First-principles data

## Rb2GeCl2F4 (space group No. 139)
HSE06 results
formation energy: -2.39 eV atom⁻¹